Computed values

Adsorbed O* on the (0001) facet of Ru [P6_3/mmc] (unreconstructed vicinal (01-19) surface, close-packed A-type step (square microfacet), alternating A and B steps, average terrace width 10.5 Å, one O per 8.1 Å of step length, O at a step site bound to 2 step-edge Ru) was studied in PBEsol (remark: not checked against measurements; on a coarse k-mesh; may be a saddle), where its site energy referenced to the most favourable position at the step equals 0.18 eV.